Computed values

Calculations on Cu2Sb-type MnAlGe (space group P4/nmm, No. 129) ([001] axis strained by +2%, remaining dimensions unchanged) with DFT-PBEsol yield a lowest q = 0 optical phonon frequency ν_opt (minus sign if imaginary) of 122.6 cm⁻¹.
With DFT-PBEsol, we obtain for YNiAl (space group P-62m, No. 189) a phonon-limited basal-plane resistivity at 300 K of 69.43 μΩ·cm, a phonon resistivity ρph parallel to c at T = 300 K of 24.03 μΩ·cm, a λ of 0.518 and a mean free path of electrons at 300 K of 3.237 nm.
Calculations on Nb2Ag (space group I4/mcm, No. 140) with BEEF-vdW yield a volume of 18.7 A^3/atom.
Calculations on Ta5Mo (space group P4/mmm, No. 123) with vdW-DF2 yield a lowest q = 0 optical phonon frequency ν_opt (minus sign if imaginary) of 45.14 cm⁻¹.